DFT results

PtAl2(221) slab in Fm-3m, #225, outer planes as cut: Pt/Al2/Pt/Al2 at depths of 0.0/0.5/1.0/1.5 Å
functional: RPBE//rev-vdW-DF2
remark: not checked against measurements
surface energy σ (at mid-range chemical potentials): 1.40 J m⁻²

freestanding Hf0.5Zr0.5O2 membrane with (110) faces and 7 cation layers, derived from the monoclinic P21/c polymorph, Hf and Zr in alternate planes, bare
functional: one-shot HSE06 on r²SCAN+rVV10 orbitals and geometries
remark: not checked against measurements
surface energy σ (mean of both faces): 1.62 J m⁻²
relative energy with the bulk monoclinic (P21/c) phase set to zero: 552.1 meV per cation
bulk energy difference ΔE, parent phase minus monoclinic (P21/c) phase: 0.1 meV per cation

a free-standing (110) film of 8 cation layers cut from monoclinic (P21/c) ZrO2, with 1 × (O replaced by NH) on each face per 39 Å² cell
functional: r²SCAN+rVV10
remark: not checked against measurements
surface energy σ (mean of both faces, relative to the crystal and free NH3 and H2O at 0 K): 2.21 J m⁻²
E_form referenced to monoclinic P21/c bulk and free molecular NH3 and H2O at 0 K: 664.4 meV per cation
total-energy change per substitution of NH for O on the bare film, with uptake of NH3 and release of H2O (negative when energetically favoured): 1.198 eV

free-standing (100) nanosheet of β-Ga2O3 (C2/m) containing 6 layers of cations, indexed on a 12.2 × 3.0 × 5.8 Å cell, 2×1 cell, with 2 × (O replaced by 2 F) on each face per 35 Å² cell
functional: PBEsol on r²SCAN+rVV10 geometries
remark: not checked against measurements
surface energy σ (mean of both faces, relative to the crystal and free HF and H2O at 0 K): 0.27 J m⁻²
energy relative to the bulk β (C2/m) phase and free HF and H2O at 0 K: 49.8 meV per cation
E(products) − E(reactants) per O replaced by 2 F when the clean slab reacts with HF and liberates H2O: -0.352 eV
magnitude of the vacuum potential step across the slab: 0.00 eV

unsupported 5-cation-layer HfO2 (100) slab cleaved from the tetragonal P42/nmc phase, indexed on a 3.6 × 3.6 × 5.2 Å cell, bare
functional: HSE06 on r²SCAN+rVV10 geometries
remark: not checked against measurements
surface energy σ (mean of both faces): 1.60 J m⁻²
relative energy with the bulk monoclinic (P21/c) phase set to zero: 890.5 meV per cation
bulk energy difference ΔE, parent phase minus monoclinic (P21/c) phase: 154.7 meV per cation
magnitude of the vacuum potential step across the slab: 0.00 eV

isolated Al2O3(001) slab of 6 cation layers built from the θ phase (C2/m), indexed on a 11.8 × 2.9 × 5.6 Å cell, bare
functional: HSE06 on r²SCAN+rVV10 geometries
remark: not checked against measurements; it may have no barrier to the lower form; only metastable
surface energy σ (mean of both faces): 2.35 J m⁻²
energy relative to the bulk α (corundum, R-3c) phase: 462.4 meV per cation
magnitude of the vacuum potential step across the slab: 0.00 eV

a free-standing (001) film of 6 cation layers cut from rutile (P42/mnm) GeO2, bare
functional: r²SCAN on r²SCAN+rVV10 geometries
remark: not checked against measurements
surface energy σ (mean of both faces): 2.23 J m⁻²
ΔE vs. bulk rutile (P42/mnm): 900.1 meV per cation
magnitude of the vacuum potential step across the slab: 0.00 eV

HfSi in Pnma, (201) surface, outer planes as cut: Hf/Hf/HfSi/Si at depths of 0.0/0.1/0.7/1.4 Å, axes: 6.9 × 3.8 × 5.2 Å
functional: optB88-vdW//rev-vdW-DF2
remark: not checked against measurements
surface energy σ (at mid-range chemical potentials): 2.60 J m⁻²

ScSi(010) slab in Cmcm, #63, outer planes as cut: Si/Si/Sc/Sc at depths of 0.0/1.6/2.2/4.4 Å, axes: 4.0 × 9.9 × 3.7 Å
functional: rev-vdW-DF2
remark: not checked against measurements
surface energy σ (at mid-range chemical potentials): 2.57 J m⁻²
surface energy σ (Si-poor limit): 3.18 J m⁻²
surface energy σ (Si-rich limit): 1.96 J m⁻²

Rh2Si(111) slab in Pnma, #62, outer planes as cut: Si/Rh/Rh/Rh at depths of 0.0/0.6/0.8/1.0 Å, axes: 5.5 × 3.9 × 7.4 Å
functional: rev-vdW-DF2
remark: not checked against measurements
surface energy σ (at mid-range chemical potentials): 2.70 J m⁻²
surface energy σ (Si-poor limit): 2.63 J m⁻²
surface energy σ (Si-rich limit): 2.77 J m⁻²

freestanding anatase-phase (I41/amd) TiO2 nanosheet with (112) faces and 8 cation layers, bare
functional: LDA on r²SCAN+rVV10 geometries
remark: not checked against measurements
surface energy σ (mean of both faces): 1.09 J m⁻²
magnitude of the vacuum potential step across the slab: 0.02 eV

free-standing (110) film of 5 cation layers cut from zinc blende (F-43m) GaN, indexed on a 4.5 × 4.5 × 4.5 Å cell, bare
functional: HSE06 on r²SCAN+rVV10 geometries
remark: not checked against measurements
surface energy σ (mean of both faces): 1.94 J m⁻²
total energy minus that of bulk wurtzite (B4, P63mc): 710.9 meV per cation
energy of the crystal that it was cut from relative to the bulk wurtzite (P63mc) phase: 18.1 meV per cation
magnitude of the vacuum potential step across the slab: 0.00 eV

isolated slab of 4 cation layers cleaved from bulk rutile SnO2 (P42/mnm) along the (110) plane, 2×1 cell, with 1 NH3 taken up on each face per 43 Å² cell
functional: PBEsol on r²SCAN+rVV10 geometries
remark: not checked against measurements
surface energy σ (mean of both faces, relative to the crystal and free NH3 at 0 K): 0.52 J m⁻²
excess energy over bulk rutile (space group P42/mnm) and isolated NH3 at 0 K: 175.7 meV per cation
average adsorption energy E_ads per NH3 molecule, referenced to the clean slab (negative if favourable): -1.643 eV

a free-standing (01-11) film of 6 cation layers cut from hexagonal (P-3m1) La2O3, indexed on a 3.9 × 3.9 × 6.1 Å cell, 2×1 cell, with 3 × (O replaced by NH) on each face per 55 Å² cell
functional: r²SCAN+rVV10
remark: not checked against measurements
surface energy σ (mean of both faces, relative to the crystal and free NH3 and H2O at 0 K): 2.29 J m⁻²
energy relative to the bulk hexagonal (P-3m1) phase and free NH3 and H2O at 0 K: 653.1 meV per cation
total-energy change per substitution of NH for O on the bare film, with uptake of NH3 and release of H2O (negative when energetically favoured): 1.551 eV

RhSi in Pnma, (011) surface, outer planes as cut: Rh2/Si2/Si2/Rh2 at depths of 0.0/0.7/1.8/2.5 Å, axes: 5.6 × 3.1 × 6.4 Å
functional: RPBE//rev-vdW-DF2
remark: not checked against measurements
surface energy σ: 2.00 J m⁻²

W in Im-3m, #229, (3 2 -1)-oriented surface, unreconstructed, vicinal to (110)
functional: r²SCAN+rVV10 on rescaled PBEsol geometries
remark: not checked against measurements
surface energy σ: 4.16 J m⁻²